Computed values

Formula & Space group & Case & Method & Surface energy [J/m2] \\
\hline
CaFe4B4 & P42/n & (100) surface & r²SCAN & 2.0 \\
MnPd4 (001) surface & I4/m, tetragonal & - & r²SCAN & 1.7 \\
SrMg8Al4 (321) surface & I4/mmm, tetragonal & - & r²SCAN & 0.8 \\
ThIr3 (111) surface & Pm-3m, cubic & - & r²SCAN & 1.9 \\